monoclinic Ga<sub>2</sub>O<sub>3</sub>, Be–Ca complex (BeGa–CaGa), charge-state-specific ground-state geometry by DFT (r2SCAN) (remark: the supercell may bias an open shell's anisotropy; not checked against measurements) => rate of change of the formation energy with equibiaxial tensile strain in (001), charge -1, Fermi level at the top of the valence band -108 meV/%, first derivative of the defect formation energy with respect to tensile strain, [100] uniaxial stress, q = -1, Fermi level pinned at the top of the valence band -39 meV/%
zinc-blende GaP in F-43m, No. 216, Pd at an interstitial site (Pd<sub>i</sub>), best-case growth conditions for incorporation, μ_Pd = -0.68 eV with the elemental standard state as zero by r2SCAN with HSE06 band edges (remark: a lower state may be missing; the defect may not keep this charge in a larger cell; an unsure finite-size correction; not checked against measurements) => defect formation energy ΔH<sub>D</sub>,q (q = +3, E<sub>F</sub> = E<sub>V</sub>) 2.82 eV
amorphous InGaZnO<sub>4</sub>, O atom (bonded to 1 In, 1 Ga and 2 Zn; 2.91 Å from the defect) at an O vacancy with one H 2.7 Å away (charge -1; as H on metal; the missing O was bonded to 1 In and 3 Zn; the metals nearest to the vacant site are In at 1.4 Å, Zn at 2.2 Å, Zn at 2.4 Å, Zn at 3.0 Å and In at 3.2 Å) by LAK on r2SCAN geometries (remark: such values missed their lab check; a learned potential made the glass; metals trap two of the electrons, and in HSE06 such forms are almost never as stable as charge +1; includes a lasting rearrangement of the glass) => ¹⁷O C_Q 2.91 MHz
Zr in place of one Si atom in the top plane of the Si-terminated Mo3Si(110) surface by r2SCAN+rVV10 on rescaled rev-vdW-DF2 geometries (remark: the same calculation in rev-vdW-DF2 missed its lab check on pure metals) => ΔE<sub>sub</sub> (Zr from Zr(s), Si to Si(s)) 1.50 eV, energy of segregation from the corresponding site 3.2 Å deep to this site (negative if favorable) -0.91 eV
SnS-type monolayer of Pb<sub>2</sub>STe (Pb and S above, Pb and Te below), paraelectric phase, on the ferroelectric lattice by DFT (r2SCAN) (remark: not checked against measurements) => total-energy difference E − E(polar) 102.97 meV per 4-atom cell
an S vacancy with added H near the interface of h-BN on monolayer MoS2, 1.5 Å into the monolayer MoS2 from interface 1 by HSE06+D3(BJ) (remark: one site in one model; this method missed its lab check) => Fermi contact coupling of 95Mo at the atom carrying the most spin, charge state -2 59.3 MHz
amorphous gallium zinc oxide with an atomic Ga:Zn ratio of 1:1, Ga atom (bonded to 4 O at 1.81 to 1.92 Å) (the highest in coupling of 6 such), no defects, quench #3 by DFT (r2SCAN) (remark: such values missed their lab check; a learned potential made the glass) => ⁷¹Ga quadrupole coupling C_Q (eQV_zz/h) 22.0 MHz, EFG asymmetry parameter η 0.50
amorphous multicomponent oxide with In, Ga and Zn cations in a mole ratio of 1:3:2, Ga atom (bonded to 4 O; 3.80 Å from the defect) at an O vacancy holding one H (charge +1; as H on metal; the missing O was bonded to 2 Ga and 1 Zn; nearest metals Ga at 1.8 Å, Zn at 2.0 Å, Ga at 2.8 Å, Zn at 3.3 Å and Ga at 3.5 Å) by DFT (r2SCAN) (remark: not checked against measurements; a learned potential made the glass; includes a lasting rearrangement of the glass; without the cell's charged background, about 0.2 eV higher per unit of positive charge; with the core hole its sign may differ) => initial-state contribution to the Ga 1s binding energy shift from the average over Ga atoms in the defect-free film 0.06 eV, change in the atom's initial-state Ga 1s binding energy on introducing the defect -0.02 eV
theta-Al<sub>2</sub>O<sub>3</sub>, Ga–Hf complex (GaAl–HfAl), charge 0, spin 1/2, on the Al site with 4 O at a mean 1.77 Å and the Al site with 6 O at a mean 1.93 Å, about C1 symmetry, nucleus: Hf with 6 O at 2.02 to 2.25 Å, part of the defect and with the most spin by DD-PBE0 on HSE06 geometries (remark: hardly checked against measurements for such a metal; this charge is never the stable one; the orbital term is left out, and may be large; the isotropic part lacks core polarization) => A<sub>iso</sub>(¹⁷⁷Hf) 215 MHz, axial part (A∥ − A<sub>iso</sub>)/2 of the ¹⁷⁷Hf hyperfine tensor 9.39 MHz
amorphous gallium zinc oxide with an atomic Ga:Zn ratio of 1:5, Zn atom (bonded to 3 O and 1 H; to 4 O without the defect; 1.67 Å from the defect) at interstitial H (charge -1; as H on metal; nearest metals Zn at 1.6 Å, Zn at 1.7 Å, Ga at 3.3 Å, Zn at 3.4 Å and Zn at 3.5 Å) by HSE06 on r2SCAN geometries (remark: such values missed their lab check; a learned potential made the glass; usually not the lowest form at this charge; includes a lasting rearrangement of the glass) => ⁶⁷Zn C_Q 27.9 MHz
aqueous [Pt(NH3)(OH)4(H2O)], octahedral, singlet by B3LYP-D4/C-PCM with no outer waters => harmonic wavenumber of the highest-frequency mode 3779 cm^-1
monoclinic HfO<sub>2</sub> in P2<sub>1</sub>/c, No. 14, Br incorporated on the O sublattice (BrO), charge +2, spin 1/2, on the O site with 3 Hf at a mean 2.08 Å, about C1 symmetry, nucleus: Hf with 7 O at 2.06 to 2.31 Å and 1 Br at 2.86 Å, 2.17 Å from the atom with the most spin by r2SCAN on HSE06 geometries (remark: this charge is never the stable one; the isotropic part lacks core polarization) => A<sub>iso</sub>(¹⁷⁷Hf) -10.7 MHz, axial part (A∥ − A<sub>iso</sub>)/2 of the ¹⁷⁷Hf hyperfine tensor -0.43 MHz
α-cristobalite SiO<sub>2</sub>(101) surface with 4.9 single silanol groups per nm², Zr atom (bonded to 4 O, and to O of the surface) of intact adsorbed Zr(OiPr)4, surface coverage 0.61 nm⁻² by PBEsol ΔSCF on r2SCAN+rVV10 geometries (remark: its lab check passed, but had no case like this; its calibration, in a metal, may not carry over; at best metastable, as a reacted form is lower; less sure for a transition metal in a compound) => Zr 3d5/2 core ionization energy (relative to the vacuum level of the surface with no adsorbate, calibrated using one experimental peak) 186.24 eV
one Ca atom on a free-standing 1H-WSe<sub>2</sub> sheet with a WSe3 vacancy complex cut from the top side, three Se neighbours of the missing W being absent, at its adsorption site for approach from above, sheet supercell of 77 atoms by r2SCAN+rVV10 => energy of the highest occupied state referenced to the atom-side vacuum level -5.02 eV, LUMO energy referenced to vacuum at the atom-bearing face -4.44 eV
initially bare Nb(110), after adsorbing 19.6 N per nm², reaction NH3(g) → N(surface) + 3/2 H2(g), 0.92 nm² cell by RPBE//r2SCAN+rVV10 (remark: r2SCAN+rVV10 missed its lab check) => mean energy of reaction for building up this coverage from zero -1.13 eV
chd* → cyclo[CH<sub>2</sub>CHCHCHCHCH]* + H* on the (110) facet of Mo precovered with 3.6 N(CH<sub>3</sub>)<sub>2</sub> per square nanometre, 1.12 nm² cell, chd: 1,3-cyclohexadiene by harmonic transition-state theory on rev-vdW-DF2 (remark: this method missed its lab check on clean surfaces' barriers; the layer rearranges into a higher form than its reference, and a lower one may exist; any barrier to entering the layer is left out; may be too fast, as any rise to the separated fragments isn't counted) => log10 of the reactive sticking coefficient at 300 °C, neglecting site blocking by the layer 0.0